Computed values

Crystal  Case  Method  e²qQ/h of ²⁷Al [MHz]  Atomic spin population (Voronoi partitioning) [electrons]
wurtzite aluminum nitride  vacancy on the nitrogen sublattice (V_N), charge +2, spin 1/2, about C3v symmetry, nucleus: Al with 4 N at 1.88 to 1.89 Å, 3.14 Å from the atom with the most spin  PBEsol on HSE06 geometries  -0.61  0.006